CS2 (space group Pa-3), at 1.5 GPa; rVV10; enthalpy relative to the Pnma phase 9.18 meV per atom